Computed values

According to r²SCAN with HSE06 band edges, Ti on Ta's site in Ca4Ta2O9 (space group P21/c) (site 4e at 0.33 0.51 0.16, in the growth that favours it most) has an E_form (EF at midgap) of 0.00 eV.
At the r²SCAN with HSE06 band edges level, a bismuth-on-magnesium antisite in Bi2Mg4O9 (space group P-3c1) (site 4d at 1/3 2/3 0.02, in equilibrium with the phases into which the crystal would decompose) (remark: further charges may be stable) shows an E_form (EF at midgap) of -0.18 eV.
At the r²SCAN with HSE06 band edges level, gadolinium substituting for lanthanum in Ba2LaSbO6 (space group R-3) (in the growth that favours it most) (remark: further charges may be stable) shows an E_form (EF at midgap) of 0.16 eV.
According to r²SCAN with HSE06 band edges, W on Lu's site in Lu2WO6 (space group P212121) (site 4a at 0.01 0.1 0.47, in the growth that favours it most) (remark: further charges may be stable) has an E_form (EF at midgap) of -1.41 eV.
At the r²SCAN with HSE06 band edges level, niobium substituting for titanium in SrTiSiO5 (space group C2/c) (in the growth that favours it most) (remark: further charges may be stable) shows an E_form (EF at midgap) of -1.55 eV.
At the r²SCAN with HSE06 band edges level, lithium substituting for cadmium in Rb2Cd(SeO3)2 (space group R-3m) (in the growth that favours it most) (remark: further charges may be stable) shows an E_form (EF at midgap) of 0.07 eV.
At the r²SCAN with HSE06 band edges level, Cl on O's site in BaTi2O5 (space group Pnma) (site 4c at 0.1 0.25 0.92, in the growth that favours it most) (remark: further charges may be stable) shows an E_form (EF at midgap) of -0.21 eV.
At the r²SCAN with HSE06 band edges level, vanadium substituting for antimony in AgGeSbO5 (space group C2/c) (in the growth that favours it most) shows an E_form (EF at midgap) of 0.98 eV.
At the r²SCAN with HSE06 band edges level, oxygen substituting for nitrogen in MgNH (space group P6/m) (site 6j at 0.14 0.63 0, in equilibrium with the phases into which the crystal would decompose) shows an E_form (EF at midgap) of 0.60 eV.
At the r²SCAN with HSE06 band edges level, nitrogen substituting for oxygen in Hf3SiO8 (space group I-42m) (site 8i at 0.2 0.2 0.42, in the growth that favours it most) shows an E_form (EF at midgap) of 1.19 eV.
According to r²SCAN with HSE06 band edges, Mg on Cd's site in MgCdO2 (space group Cm) (site 2a at 0.75 0 0.23, in the growth that favours it most) has an E_form (EF at midgap) of 0.20 eV.
According to r²SCAN with HSE06 band edges, niobium substituting for molybdenum in LiInMo3O8 (space group P3m1) (in the growth that favours it most) has an E_form (EF at midgap) of 1.05 eV.